DFT results

bilayer with PtSSe on top of In2Se3-oct
functional: r2SCAN+rVV10 with HSE06 band edges
conduction band offset of the top layer with respect to the bottom layer: 1.406 eV

Pca21 HfO2(100) on R-3 SbI3(10-11)
functional: r2SCAN+rVV10 with HSE06 band edges
valence band offset of the film with respect to the substrate: -2.65 eV
conduction band offset of the film with respect to the substrate: 1.20 eV

monolayer BiOI on Y(0001)
functional: r2SCAN+rVV10 with HSE06 band edges
remark: the sheet didn't stay whole; this method failed a lab check: a barrier's change between two contacts, against spectra
p-type Schottky barrier: 2.769 eV

fluorine at an interfacial interstitial position in the TiSi(111)/Si(001) contact, 1.12×10¹⁴ atoms/cm²
functional: HSE06 hybrid DFT
remark: another sort of site lies lower; a nearly equal site gives another shift; an idealized interface; the same calculation in r2SCAN failed its lab check
n-type Schottky barrier height: 0.45 eV
hole barrier height: 0.70 eV

cubic LaMg3 (111) deposited on monoclinic MgV2O6 (001)
functional: r2SCAN+rVV10 with HSE06 band edges
remark: this method failed a lab check: a barrier's change between two metals on one substrate
n-type Schottky barrier: 0.43 eV
p-type Schottky barrier: 3.55 eV

TiSi2 (010) (Cmcm) deposited on tetragonal Sr4As2O (001)
functional: r2SCAN+rVV10
d_min (film–substrate): 2.51 angstrom
interface dipole (ID): 2.10 eV

orthorhombic SrSn (010) deposited on rhombohedral RbLuSe2 (10-14)
functional: r2SCAN+rVV10
d_min (film–substrate): 3.19 angstrom
interface dipole (ID): -0.21 eV

iron substituted for gallium or indium at the interface between In0.25Ga0.75N and the GaN(0001) substrate, 2.85×10¹⁴ atoms/cm²
functional: r2SCAN meta-GGA
remark: a nearly equal site gives another shift
segregation energy from bulk GaN: -0.07 eV
segregation energy from bulk In0.25Ga0.75N: 0.02 eV
solute energy within In0.25Ga0.75N referenced to that within GaN: -0.09 eV
change in band lineup (In0.25Ga0.75N minus GaN): -0.02 eV

interface between LuB2 and H-terminated diamond (110)
functional: r2SCAN meta-GGA
interface energy: 1.50 J/m²

tetragonal CuAlSe2 (101) deposited on tetragonal MnO2 (110)
functional: r2SCAN+rVV10
work of separation per unit area: 1.65 J/m²
d_min (film–substrate): 1.80 angstrom
interface dipole (ID): -1.78 eV

TiO2 (001) (anatase structure)/Ni (111) interface
functional: r2SCAN+rVV10
remark: this method failed a lab check: a work of adhesion's change between two substrates
interface separation energy: 1.53 J/m²
work of adhesion (lesser of the work of separation and twice the metal surface energy): 1.53 J/m²
equilibrium contact angle: 112 degrees
expt.: Ni on TiO2: work of adhesion = 1.76 J/m² (liquid metal, sessile drop)

Ni2Si on Si(110), with segregated Mg
functional: r2SCAN meta-GGA
interface energy: 0.92 J/m²